{"formula": "(110) surface of molybdenum with a 2×1 superstructure of oxygen in threefold hollows at half-monolayer coverage", "case": "O atom (bonded to 3 Mo of the surface) of reacted N2O (split into N2 (on Mo) and O (on Mo)), coverage 0.89 per nm²", "xc": "r²SCAN on r²SCAN+rVV10 geometries", "remark": "other products may be lower", "Bader charge of O (ground state) [e]": -1.04, "Bader charge of O (with the core hole, counting its charge) [e]": -0.74, "adsorbate's gain of Bader electrons with the core hole (which overstates the charge transfer)": 0.70}
{"formula": "O1 Zn1", "case": "Mg–Li defect pair (Mg_Zn–Liᵢ), charge +1, atom: O with 1 Li at 1.93 Å, 1 Mg at 2.00 Å and 3 Zn at 2.03 to 2.06 Å, 1.9 Å from the defect", "xc": "r²SCAN", "Bader charge of O (ground state) [e]": -1.40, "change in the Bader charge of O (from the perfect crystal) [e]": -0.13}
{"formula": "Si(111), with one H on each top Si atom", "case": "O atom (in Cl2HMoO2; bonded to Mo) of reacted MoO2Cl2 (split into Cl2MoO (on H and Si) and O (on Si)), coverage 0.87 per nm²", "xc": "r²SCAN on r²SCAN+rVV10 geometries", "remark": "other products may be lower", "Bader charge of O (ground state) [e]": -0.74}
{"formula": "ordered Hf₀.₅Zr₀.₅O₂", "sg": "Pc", "case": "O-site vacancy (V_O), polar orthorhombic phase, Hf and Zr in alternate (001) planes, charge +2, on the O site with 2 Hf at 2.04 to 2.14 Å and 1 Zr at 2.17 Å", "xc": "r²SCAN", "Bader charge of O (one atom 3.4 Å from the defect's centre) [e]": -1.33, "Bader charge of O (mean over 3 atoms 4.3 Å from the defect's centre) [e]": -1.32, "Bader charge of Zr (one atom 4.3 Å from the defect's centre) [e]": 2.68}